Compound & Space group & System & Functional & Remark & Result \\
\hline
monoclinic HfO2 & P21/c & W on Hf's site next to Zr on Hf's site, charge +2, atom: O with 1 W at 1.87 Å, 1 Hf at 2.20 Å and 1 Zr at 2.28 Å, 1.9 Å from the defect & r2SCAN & - & O Bader charge q (ground state) -1.15 e; Δq_Bader(O) relative to the pristine bulk 0.14 e \\
a-InGaO (In:Ga = 1:5) & - & O atom (bonded to 3 Ga; 2.74 Å from the defect) at an O vacancy (charge +2; the missing O was bonded to 3 Ga; nearest metals Ga at 2.2 Å, Ga at 2.6 Å, Ga at 2.9 Å, Ga at 3.1 Å and Ga at 3.1 Å) & LAK on r2SCAN geometries & such values missed their lab check; a learned potential made the glass & ¹⁷O NMR quadrupolar coupling parameter C_Q 6.69 MHz \\
gas-phase dissociative ionization e⁻ + Te(NH2)(OtBu) → Te(OtBu)⁺ + NH2 + 2 e⁻ & - & - & PBE0-D3(BJ)//ωB97X-D3(BJ) & not checked against measurements & thermochemical reaction threshold ΔE(0 K) 10.23 eV \\
diamond(111), with one H on each top C atom & - & recoil ejection of C from the surface, outward kick perpendicular to the surface on the C atom (4 C-C surface bonds, 1.59 Å below the top atom), 0.88 nm² supercell at 0 K & RPBE on r2SCAN geometries & the same calculation in r2SCAN missed its lab check on differences between elements' cohesive energies & rigid dissociation energy for loss of neutral C (no atoms relaxed) 14.88 eV \\
Ru2Si & Pnma, orthorhombic & freestanding [100]-oriented nanowire, 0.61 nm in diameter,, wire stoichiometry Ru8Si4, 12 atoms in the 1D unit cell & PBEsol on rescaled r2SCAN geometries & this method missed its lab check on elements' work functions & work function Φ 4.64 eV \\
ZrSi2 & Cmcm & Sb on Zr's site, rich limits set by the pure elements or spontaneous vacancies, ignoring other compounds & optB86b-vdW on r2SCAN geometries & not checked against measurements & defect formation energy of dissolved Sb, Zr-rich chemical potentials, bulk Sb reference 5.06 eV; defect formation energy of dissolved Sb, Si-rich chemical potentials, bulk Sb reference 3.05 eV \\
(0001)-oriented wurtzite AlN between shorted (111)-oriented platinum electrodes & - & 8 cation planes thick, fcc Pt strained to fit the film, abrupt single-domain model, with 1/3 H added for each outermost cation at its top interface, polarized away from the top interface, at the interface that the polarization points toward & r2SCAN+rVV10 & not checked against measurements; an electrode reconstructed & out-of-plane separation Δz between the film's outermost cations and the electrode's terminating plane 2.35 angstrom; buckling of the interfacial electrode plane 0.13 angstrom; areal Bader charge density of the nearer half of the electrode -6.93 e/nm²; average Bader charge of the film's outermost N atoms -2.35 e; maximum vertical offset Δz of the film's N from its outermost cations (positive toward the electrode) -0.62 angstrom \\
YAG (Y3Al5O12) & - & P_O center & r2SCAN & - & Q_Bader(P), q = +7 3.88 e \\